{"formula": "tantalum tungsten nitride TaWN₂", "sg": "Cmc2₁, #36", "xc": "HSE06", "mean atomic volume [Å^3/atom]": 10.3}